## In₄Sb₃As (P-43m)
r2SCAN+rVV10 results
density: 5.66 g/cm³
energy above competing phases: 15 meV/atom
cohesive energy: 2.98 eV/atom

## ZrTiFeNiSb₂ (R3m)
r2SCAN+rVV10 results
volume: 17.8 Å³/atom

## rock-salt scandium monoselenide
r2SCAN meta-GGA results
bulk modulus: 88 GPa

## NbMo₆S₈ (P1)
DFT (PBEsol) results
density: 5.74 g/cm³
states at Fermi level: 0.47 per eV per atom

## K₂Ba₃Mg₂H₁₂ (R-3m)
an estimate of Ce³⁺'s light (r2SCAN+U ΔSCF and a learned potential's force constants, scaled to measurement) results
estimated energy of Ce³⁺'s 5d-4f emission: 1.90 eV

## SiC (Pbam), neutral Si vacancy
r2SCAN meta-GGA results
change of the net moment by a vacancy: 0.00 μB

## BBO(010) (Aea2)
DD-RSH-CAM, as a correction to r2SCAN+rVV10 results
ionisation energy by DD-RSH-CAM: 8.61 eV
electron affinity by DD-RSH-CAM: -0.41 eV

## LaAcO₂ (R-3m)
r2SCAN meta-GGA results
bulk modulus: 88 GPa

## BeGa₂SiN₄ (Pc), interstitial H
r2SCAN meta-GGA results
binding energy of one added H atom: -3.24 eV
volume that one added H atom takes up: 2.4 Å³
change of the cell's net moment with one H atom added: 1 μB

## orthorhombic neodymium cobaltite (Pnma)
r2SCAN meta-GGA results
energy of formation: -2.52 eV/atom

## As₂Te₂S (R-3m)
the study of doping limits (r2SCAN+rVV10, against HSE06's band edges) results
n-type doping limit below the conduction-band bottom: 0.42 eV
p-type doping limit above the valence-band top: 0.17 eV

## RbHg₄In₂Ga₃Se₆S₆ (P1)
r2SCAN meta-GGA results
shear modulus: 15 GPa
Young's modulus: 38 GPa